| crystal | symmetry | functional | result |
|---|---|---|---|
| KUH2Cl8 | P-1, No. 2 | r2SCAN+rVV10 shifted to the HSE06 gap | refractive index at long wavelengths 1.67; electronic permittivity 2.79; refractive index at 589 nm 1.70; birefringence at long wavelengths 0.066; birefringence at 589 nm 0.070; Abbe number 33 |
| WNiIr2 | I4/mmm | r2SCAN meta-GGA | elastic constant (C11) 463 GPa; elastic constant (C12) 253 GPa; elastic constant (C13) 269 GPa; elastic constant (C33) 505 GPa; elastic constant (C44) 191 GPa; elastic constant (C66) 239 GPa |
| Pd3As2S8 | P-3m1, No. 164 | r2SCAN+rVV10 shifted to the HSE06 gap | refractive index at long wavelengths 2.70; electronic permittivity 7.29; refractive index at 589 nm 3.05; birefringence at long wavelengths 0.250; birefringence at 589 nm 0.223; onset of direct absorption at 1 per μm 2.24 eV |
| AlTiNbO6 | P42nm, No. 102 | r2SCAN meta-GGA | volume 10.3 Å³ per atom |